DFT results

r²SCAN+rVV10 gives O replacing N (site 3 of 4) in ordered Sc0.875Al0.125N in P2/m (substituted fraction x = 1/16) a substitution energy of -3.11 eV.

PBEsol+DMFT predicts that Ni replacing Fe (12-fold site) in ε-Fe5Al8 (substituted fraction x = 1/10) has a largest lasting moment of a d shell in the paramagnet of 1.365 μB and a largest instantaneous moment of a d shell of 2.079 μB.

r2SCAN predicts that a neutral missing Ca atom in Ca2ZnSn intermetallic in P4/mmm (32-atom host supercell, chemical potentials taken from the elemental phases) has a formation energy of 1.70 eV.

PET-MAD-S 1.6 (machine-learned potential) predicts that Sn replacing Sb (5-fold site) in Sr2Rh4BiSb3 (strontium rhodium bismuth antimonide) in C222 (substituted fraction x = 1/9) has a substitution energy of 0.19 eV.

PET-MAD-S 1.6 (machine-learned potential) gives ordered BaIn0.25Ga0.75Bi in P3m1 a formation energy of -0.75 eV/atom.

HISS predicts that a neutral missing Bi atom in YbBi2O4I in P4/mmm (32-atom simulation cell) has a density of states within about 0.4 eV of the Fermi level of 0.545 states/eV per atom.

PBEsol gives AuZnGe in F-43m an elastic constant C44 of 22.06 GPa, a Poisson's ratio (Hill average) of 0.430, a longitudinal speed of sound in a polycrystal of 3.443 km/s, a transverse speed of sound in a polycrystal of 1.208 km/s and an elastic Debye temperature of 154.6 K.

PBEsol gives Mg6Cd2Zn4Te9S3 in Pm a mean electron effective mass of 0.12 m_e.